Q: What does revPBE+D3 give for beta-pyrochlore CsOs2O6?
A: The spin magnetic moment μS on the osmium atom is 0.00 μ_B.

Task: estimate the DFT-r2SCAN result for hexagonal Laves phase YOs2.
Answer: spin magnetic moment μS on the osmium atom 0.00 μ_B